Computed values

Formula & Symmetry & Case & Theory & Remark & Result \\
\hline
3C-SiC & F$\bar{4}$3m, No. 216 & P–vacancy defect pair (P$_\text{Si}$–V$_\text{C}$), 3C polytype, charge 0, spin 1/2, about Cs symmetry, nucleus: Si with 3 C at 1.88 to 1.98 Å, 3.03 Å from the atom with the most spin, mean of 2 alike & r²SCAN on HSE06 geometries & - & atomic spin population (Voronoi partitioning) 0.065 electrons \\
monoclinic HfO$_{2}$ & P2$_{1}$/c, No. 14 & Mg–S defect pair (Mg$_\text{Hf}$–S$_\text{O}$), charge -1, spin 1/2, on the O site with 3 Hf at a mean 2.08 Å, about C1 symmetry, nucleus: Hf with 6 O at 2.09 to 2.22 Å and 1 S at 2.47 Å, 2.47 Å from the atom with the most spin & HSE06 & this charge is never the stable one & atomic spin population (Voronoi partitioning) 0.002 electrons; site-projected net spin of p character (PAW sphere) -0.001 electrons; d-orbital spin population in the atom's PAW sphere -0.001 electrons \\
ordered Hf$_{0.5}$Zr$_{0.5}$O$_{2}$ & Pc, No. 7 & F–Y defect pair (F$_\text{O}$–Y$_\text{Zr}$), polar orthorhombic phase, Hf and Zr in alternate (001) planes, charge -1, spin 1/2, on the O site with 1 Hf and 2 Zr at a mean 2.11 Å, about C1 symmetry, nucleus: Hf with 7 O at 2.05 to 2.25 Å, 3.24 Å from the atom with the most spin & DD-PBE0 on HSE06 geometries & this charge is never the stable one & atomic spin population (Voronoi partitioning) 0.069 electrons \\
alpha-Al$_{2}$O$_{3}$ & - & Cl–Zr defect pair (Cl$_\text{O}$–Zr$_\text{Al}$), charge 0, spin 1, about C1 symmetry, nucleus: O with 3 Al at 1.78 to 1.92 Å and 1 Zr at 2.11 Å, 2.11 Å from the atom with the most spin & r²SCAN on HSE06 geometries & the ground state is unsure & atomic spin population (Voronoi partitioning) 0.104 electrons \\
diamond cubic Si & Fd$\bar{3}$m, No. 227 & Bi–Se defect pair (Bi$_\text{Si}$–Se$_\text{Si}$), charge 0, spin 1/2, about C3v symmetry, nucleus: Si with 4 Si at 2.35 to 2.36 Å, 3.85 Å from the atom with the most spin, mean of 3 alike & r²SCAN on HSE06 geometries & probably depends on the cell's size & atomic spin population (Voronoi partitioning) 0.011 electrons \\
Ge-I & - & Ga-vacancy complex (Ga$_\text{Ge}$–V$_\text{Ge}$), at the measured lattice, charge 0, spin 1/2, about Cs symmetry, nucleus: Ga with 3 Ge at 2.42 to 2.43 Å, part of the defect, 3.98 Å from the atom with the most spin & r²SCAN on HSE06 geometries & sensitive to the k-mesh & atomic spin population (Voronoi partitioning) 0.001 electrons \\
m-ZrO$_{2}$ & - & substitutional Ir impurity at the Zr site (Ir$_\text{Zr}$), charge +2, spin 3/2, about C1 symmetry, nucleus: Zr with 7 O at 2.03 to 2.42 Å, 3.4 Å from the atom with the most spin & PBEsol on HSE06 geometries & - & atomic spin population (Voronoi partitioning) 0.008 electrons \\
zinc-blende GaAs & F-43m & interstitial Ta, charge +2, spin 3/2, about Td symmetry, nucleus: Ga with 4 As at 2.45 to 2.46 Å, 8.39 Å from the atom with the most spin, mean of 24 alike & PBEsol on HSE06 geometries & - & atomic spin population (Voronoi partitioning) 0.002 electrons \\
rutile SnO2 & P42/mnm & Mn on Sn's site, charge 0, spin 3/2, about D2h symmetry, nucleus: Sn with 6 O at 2.05 to 2.09 Å, 3.67 Å from the atom with the most spin, mean of 4 alike & DD-PBE0 on HSE06 geometries & - & atomic spin population (Voronoi partitioning) 0.001 electrons \\
zincblende Si$_{0.5}$Ge$_{0.5}$ & F$\bar{4}$3m, No. 216 & F–O defect pair (F$_\text{i}$–O$_\text{i}$), an ordered alloy, charge 0, spin 1/2, about Cs symmetry, nucleus: Ge with 4 Si at 2.40 Å, 3.83 Å from the atom with the most spin & r²SCAN on HSE06 geometries & this charge is never the stable one; sensitive to the k-mesh & atomic spin population (Voronoi partitioning) 0.044 electrons \\